AlIn₄P₄Sb (space group P1, triclinic); PBEsol; hole eff. mass (directional harmonic avg.) 0.130 mₑ; polycrystalline shear modulus in the Voigt-Reuss-Hill approximation 31.62 GPa; Hill Young's modulus EH 81.47 GPa; maximum phonon frequency at Γ (simulation cell) 407.2 cm-1; excess enthalpy over a mechanical mixture of I4̄ In₅P₄Sb and I4̄ Al₅P₄Sb 1.883 meV atom⁻¹; νH 0.288